With r2SCAN + T-matrix and Boltzmann transport, we obtain for a Co-on-Ga substitution in GaSb (charge -1, 3 unpaired electrons, no free-carrier scattering, 1e20 defects/cm³) (remark: this method missed its lab check on dopants that give free carriers; leaves out scattering by the defect's spin or reorientation) a mode-averaged phonon scattering rate at 0.5 THz due solely to defect-induced mass disorder of 0.00046 ns⁻¹, a mode-averaged phonon scattering rate at 1 THz due solely to defect-induced mass disorder of 0.011 ns⁻¹, a mode-averaged phonon scattering rate at 1.5 THz due solely to defect-induced mass disorder of 0.17 ns⁻¹, a mode-averaged phonon scattering rate at 2 THz due solely to defect-induced mass disorder of 0.60 ns⁻¹ and a mode-averaged phonon scattering rate at 3 THz due solely to defect-induced mass disorder of 0.068 ns⁻¹.
With HSE06 (partly with r2SCAN force constants) + T-matrix and Boltzmann transport, we obtain for a Cd-on-Si substitution in 4H-SiC (4H polytype, hexagonal (h) Si site, charge +1, 3 unpaired electrons, no free-carrier scattering, 1e20 defects/cm³) (remark: the same calculation in r2SCAN missed its lab check on dopants that give free carriers; leaves out scattering by the defect's spin or reorientation; from a small supercell, whose images affect the defect strongly) a mode-averaged phonon scattering rate at 2 THz due solely to defect-induced mass disorder of 0.82 ns⁻¹, a mode-averaged phonon scattering rate at 3 THz due solely to defect-induced mass disorder of 6.2 ns⁻¹, a mode-averaged phonon scattering rate at 4 THz due solely to defect-induced mass disorder of 40 ns⁻¹, a mode-averaged phonon scattering rate at 6 THz due solely to defect-induced mass disorder of 350 ns⁻¹, a mode-averaged phonon scattering rate at 8 THz due solely to defect-induced mass disorder of 82 ns⁻¹ and a mode-averaged phonon scattering rate at 12 THz due solely to defect-induced mass disorder of 65 ns⁻¹.
Calculations on a Hf-on-Si substitution in β-Si$_{3}$N$_{4}$ [No. 176] (charge -2, no free-carrier scattering, 1e20 defects/cm³) with PBEsol (partly with r2SCAN force constants) + T-matrix and Boltzmann transport (remark: the same calculation in r2SCAN missed its lab check on dopants that give free carriers; this method makes the pure crystal's conductivity far too high) yield a mode-averaged phonon scattering rate at 2 THz due solely to defect-induced mass disorder of 7.8 ns⁻¹, a mode-averaged phonon scattering rate at 3 THz due solely to defect-induced mass disorder of 94 ns⁻¹, a mode-averaged phonon scattering rate at 4 THz due solely to defect-induced mass disorder of 390 ns⁻¹, a mode-averaged phonon scattering rate at 6 THz due solely to defect-induced mass disorder of 130 ns⁻¹, a mode-averaged phonon scattering rate at 8 THz due solely to defect-induced mass disorder of 79 ns⁻¹ and a mode-averaged phonon scattering rate at 12 THz due solely to defect-induced mass disorder of 66 ns⁻¹.
Calculations on a Sn-on-Zn substitution in GaInZnO$_{4}$ [No. 160] (ordered model, charge +2, no free-carrier scattering, 1e20 defects/cm³) with PBEsol (partly with r2SCAN force constants) + T-matrix and Boltzmann transport (remark: the same calculation in r2SCAN missed its lab check on dopants that give free carriers; the real, disordered material conducts heat much less well) yield a mode-averaged phonon scattering rate at 1.5 THz due solely to defect-induced mass disorder of 0.58 ns⁻¹.